Simulation summary

Mo(110), with half a layer of O in threefold hollows (2×1), etch step *Mo + *OH + HBr(g) → *Mo-Br + H2O(g) (HBr turning OH into H2O; once the site has reacted with 1 HBr), cell area 1.12 nm² | r2SCAN+rVV10 | r(Mo–Br) for the newly formed bond, product: 2.69 Å